Simulation summary

InGaZnO4 with an amorphous structure, In atom (with a share of the trapped electrons; neighbours O at 2.18, 2.19, 2.21, 2.24 and 2.40 Å; nearest metal In at 2.81 Å; 5.38 Å from the defect) at interstitial H (charge -1; as a hydroxyl; nearest metals Zn at 2.2 Å, Zn at 2.3 Å, Ga at 2.4 Å, In at 2.7 Å and In at 3.0 Å) by DFT-r2SCAN (remark: such values missed their lab check, which had only other elements; a learned potential made the glass; it may ionize in a larger cell; metals trap two of the electrons, and in HSE06 such forms are almost never as stable as charge +1; includes a lasting rearrangement of the glass) -> quadrupole coupling C_Q of ¹¹⁵In 216 MHz, field-gradient asymmetry η 0.66